First-principles data

Task: estimate the r2SCAN molecular dynamics result for the recoil ejection of ZrF from the surface of fluorinated m-ZrO2(-111) slab with F coverage of 18.0 nm⁻² (ZrF kicked as a whole normal to and out of the surface, 3 Zr-O and 4 Zr-F bonds to the surface, Zr lying 1.80 Å below the top atom, 1.33 nm² lateral cell, 0 K) (remark: not checked against measurements).
Answer: outward translational energy of desorbed ZrF3 (estimated, 16.89 eV recoil) 1.83 eV and outward translational energy of desorbed ZrF3 (estimated, 28.15 eV recoil) 12.80 eV